Formula & Symmetry & Method & Result \\
\hline
Ca₂NiN₂ & I4/mmm, tetragonal & PBE & incompressibility 85 GPa \\
BOBr & P4₁, tetragonal & r²SCAN & enthalpy of formation -1.60 eV per atom \\
Ni₂ScMoO₆ & P1, triclinic & r²SCAN+U & atomic volume 10.8 Å3/atom \\
YSb3F12 & Cm & HSE06 & calculated band gap 5.93 eV \\
KNa₃Cl₄ & Pm3̄m, cubic & r²SCAN+rVV10 & net magnetization 0.00 μ_B/atom \\
LuMg₂TaN₄ & P2/c, monoclinic & DD-RSH-CAM with spin-orbit coupling & calculated energy by which the lowest direct gap exceeds the band gap with the DD-RSH-CAM functional 0.00 eV \\
Cs₄InCrCl₈ & I4/mmm, tetragonal & r²SCAN+U & enthalpy of formation -1.83 eV per atom \\
Cr₂GeAsO₈ & Imm2, orthorhombic & r²SCAN & largest local moment 2.14 μ_B; μ0M 0.00 T; energy of the lowest non-ferromagnetic order relative to the ferromagnetic state -7 meV per magnetic atom \\
Ti2Sb & Cmce & PBE & net magnetization 0.00 μ_B/atom \\
AgMnO₂ & C2/m, monoclinic & r²SCAN & FM stabilisation energy with both spin configurations on a common structure -55.8 meV per magnetic atom; change in the magnetic energy difference (antiparallel minus parallel) per 1% volume increase 1.65 meV per magnetic atom; relative volume excess of the ferromagnetic state over the antiparallel spin state 0.47 %; moment magnitude with parallel spin alignment relative to that with antiparallel alignment 1.01 \\
Rb₂KNaS₄ & C2, monoclinic & r²SCAN+rVV10 & net magnetization 0.00 μ_B/atom \\
RbCrHfF₇ & Cmcm, orthorhombic & r²SCAN+U & calculated band gap 1.93 eV \\
GdOI₂ & C2/m, monoclinic & r²SCAN+rVV10 & atomic volume 28.4 Å3/atom \\
SrMn₂N₂ & I4/mmm, tetragonal & r²SCAN & enthalpy of formation -0.64 eV per atom \\
RhSi₃P₃ & Cm, monoclinic & r²SCAN & net magnetization 0.00 μ_B/atom \\
CsFeF₆ & R3̄, rhombohedral & r²SCAN+U & density 3.77 g/cm³; formation energy with respect to competing phases -73 meV atom⁻¹ \\